r2SCAN run on Ba3Sc2O5Cl2 (space group I4/mmm) finished: net magnetic moment = 0.00 μB/atom
r2SCAN+rVV10 run on TlCl3 (space group I4/mmm) finished: density = 4.50 g/cm³, energy above competing phases = 96 meV/atom, cohesive energy = 2.41 eV/atom; vs experiment: TlCl3 (C2/m): cohesive energy = 2.23 eV per atom (heats of formation); TlCl3 (monoclinic, C2/m): density = 4.7 g/cm³
r2SCAN, from the elastic constants run on barium silver sulfide BaAg2S2 (space group P-3m1, No. 164) finished: longitudinal sound speed of a polycrystal = 3.77 km/s, shear sound speed of a polycrystal = 1.85 km/s, Debye temperature from the elastic constants = 212 K
r2SCAN run on Mg2Cu2GeSi (space group P4/nmm, No. 129) finished: density = 4.80 g/cm³, energy above competing phases = 47 meV/atom, cohesive energy = 3.47 eV/atom, states at Fermi level = 0.28 per eV per atom
PBEsol run on PrRe2B2 (space group Fddd) finished: rise of pressure for each kelvin at fixed volume and 300 K by PBEsol = 2.90 MPa/K, absolute value of the mean linear thermal expansion at 300 K by PBEsol = 5.0 10⁻⁶/K
r2SCAN+rVV10 run on lutetium tritelluride (space group P4/nmm, No. 129) finished: net magnetic moment = 0.00 μB/atom
HSE06 run on sodium silver rhodium oxide NaAgRh2O4 (space group P2/m, No. 10) finished: computed band gap = 2.20 eV
PBE, from the optical spectrum run on Ca2Pd2Cd intermetallic (space group Immm, No. 71), wavelength: 633, thickness: 10 finished: plasma energy of the free electrons = 5.04 eV
an independent-particle absorption spectrum (r2SCAN+rVV10, shifted to HSE06's gap) run on Li2GeTe2 (space group Pmn21), gap: HSE06, wavelength: 1550, thickness: 500 finished: computed height of the onset of absorption above the band gap = 0.05 eV, refractive index at 1550 nm = 4.12, birefringence at 1550 nm = 1.241
a calculation of the electrons' pair interaction (RPA screening on LDA's bands) run on barium nickel phosphide BaNi2P2 (space group I4/mmm, No. 139) finished: screened Coulomb repulsion μ = 0.34
r2SCAN run on tungsten osmium beryllium boride W2Os5BeB2 (space group P4/mbm, No. 127) finished: net magnetic moment = 0.00 μB/atom
r2SCAN+rVV10 run on cesium mercury fluoride CsHg2F3 (space group P-6m2, No. 187) finished: density = 7.59 g/cm³, energy above competing phases = 239 meV/atom, cohesive energy = 2.47 eV/atom
HSE06 run on cesium zinc antimonide CsZnSb2 (space group P21/c, No. 14) finished: computed least direct gap = 1.26 eV
r2SCAN+rVV10 run on lead aluminum sulfide PbAl2S4 (space group I4, No. 79) finished: net magnetic moment = 0.00 μB/atom
HSE06 run on potassium niobium chloride KNb2Cl11 (space group P-1, No. 2) finished: computed band gap = 3.18 eV
linear response in PBEsol run on palladium gallium iodide Pd5GaI2 (space group I4/mmm, No. 139) finished: electron-phonon coupling λ = 0.22
r2SCAN run on BiNbS2 (space group P63/mmc) finished: spin polarisation of the current, negative for the minority spin = 0.0 %
r2SCAN run on Hf3N (space group R-3c) finished: density = 13.16 g/cm³, energy above competing phases = 23 meV/atom, cohesive energy = 7.00 eV/atom, states at Fermi level = 0.66 per eV per atom
Boltzmann equation in PET-MAD, on a structure that the potential relaxed and DFT didn't run on distrontium germanide (space group Fm-3m, No. 225), temperature: 300 finished: share of the lattice thermal conductivity that is tunnelling between modes at 300 K by the Boltzmann equation in a learned potential = 3 %, share of the heat-carrying phonons' scattering that is by four-phonon collisions at 300 K by the Boltzmann equation in a learned potential = 8 %, free path beyond which half of the heat is carried at 300 K by the Boltzmann equation in a learned potential = 28.9 nm
PBEsol, from the optical spectrum run on Sr2Zn3 intermetallic (space group Cmcm, No. 63), wavelength: 555, thickness: 10 finished: plasma energy of the free electrons = 4.07 eV
isotropic Eliashberg theory in PBEsol run on Ti2TcPt intermetallic (space group Fm-3m, No. 225) finished: superconducting temperature by isotropic Eliashberg theory = 1.7 K
r2SCAN+rVV10 run on potassium iridium carbide K2IrC2 (space group P-3m1, No. 164) finished: density = 4.09 g/cm³, energy above competing phases = 219 meV/atom, cohesive energy = 4.77 eV/atom, states at Fermi level = 0.19 per eV per atom
r2SCAN+rVV10 run on B2OS2 (space group Cmcm, No. 63) finished: highest vibration at Γ, without the longitudinal shift = 1426 cm⁻¹, strongest Raman line between 120 and 400 cm⁻¹ = 197 cm⁻¹, scattering efficiency of the strongest Raman line between 120 and 400 cm⁻¹ = 125.9 10⁻⁹ per cm and steradian, scattering efficiency of all the Raman lines between 120 and 400 cm⁻¹, longitudinal ones aside = 269.4 10⁻⁹ per cm and steradian, share of the strongest Raman line between 120 and 400 cm⁻¹ in the spectrum's area = 12 %
vdW-DF3-opt2 run on Th2CSb (space group R-3m, No. 166) finished: formation energy = -0.61 eV/atom